{"formula": "In3Y9O2", "sg": "P-3m1, no. 164", "case": "+3.6% shear strain between [11-20] and [1-100]", "xc": "MACE-MPA-0 (machine-learned potential)", "energy difference ΔE with respect to the unstrained lattice [meV/atom]": 3.831, "shear stress σ_s [GPa]": 1.395}
{"formula": "TaRu", "sg": "P4/mmm", "case": "+0.5% biaxial strain in the (100) plane", "xc": "MACE-MPA-0 (machine-learned potential)", "energy difference ΔE with respect to the unstrained lattice [meV/atom]": 0.813, "avg. in-plane stress (+ = tension) [GPa]": 1.655}